Simulation summary

At the vdW-DF-C09 level, Mg replacing Cu in cubic Cu3N (substitution level 1/24) (remark: doubtful: it includes the strain energy of another functional's geometry) shows a substitution energy of -0.7 eV. At the PET-MAD-S 1.6 (machine-learned potential) level, Ga replacing B (site 2 of 2) in AlB2P3 [P63mc] (substitution level 1/16) shows a substitution energy of 0.4 eV. At the r2SCAN level, Sc substituting for W in hexagonal WSi2 [P6222] (1 in 9) shows a substitution energy of -0.3 eV. According to r2SCAN, Pt replacing Ir (14-fold site) in Sc2Ir5P2 [P4/mmm] (substitution level 1/20) has a substitution energy of -0.7 eV. According to PET-OMAD-S+D3(BJ) (machine-learned potential), P replacing Se (next to 1 Bi and 2 Sb) in Bi3Sb3Se2Te7 [Cm] (substitution level 1/6) has a substitution energy of 0.9 eV. At the TM level, Pb replacing Ag in chalcopyrite AgAlTe2 (substitution level 1/8) (remark: doubtful: it includes the strain energy of another functional's geometry) shows a substitution energy of 1.7 eV. According to r2SCAN, Co replacing Pt in Pt4Cu3Al [C2/m] (substitution level 1/16) has a substitution energy of 0.9 eV. According to r2SCAN+D3(BJ), a substitutional Pb dopant in α-Mg (substitution level 1/36) (remark: doubtful: it includes the strain energy of another functional's geometry) has a substitution energy of -0.2 eV. According to HSE06, Zn replacing Al (site 1 of 5) in WMoAl10 [P312] (substitution level 1/30) (remark: doubtful: it includes the strain energy of another functional's geometry) has a substitution energy of 0.6 eV. At the HSE06 level, P replacing As in In3AlN3As [Pm] (substitution level 1/4) (remark: doubtful: the cells may differ in a second way, such as a distortion that only some of them made, so their differences needn't come from the stated change) shows a substitution energy of -0.6 eV. According to r2SCAN, As replacing S in NiRh2S4 [I41/amd] (substitution level 1/16) has a substitution energy of 0.7 eV. At the PBEsol level, Ti replacing vanadium in A15 V3As (substitution level 1/24) shows a substitution energy of 0.2 eV. At the MACE-MPA-0+D3(BJ) (machine-learned potential) level, As replacing S (next to 1 Hg and 3 Zn) in Cd2HgZn3S6 [P3m1] (substitution level 1/18) shows a substitution energy of 1.7 eV. At the MACE-MPA-0 (machine-learned potential) level, Ti replacing Ta in Ta2WMo2Si3 [C2/c] (substitution level 1/8) shows a substitution energy of -0.7 eV. At the PET-OMat-S (machine-learned potential) level, Ga replacing Si (next to 6 Fe, 1 Mn and 6 Si) in MnFe3Si4 [R3] (substitution level 1/16) shows a substitution energy of 1.2 eV. At the r2SCAN level, P replacing S in Ga2SSeTe [Cm] (substitution level 1/6) shows a substitution energy of 1.5 eV.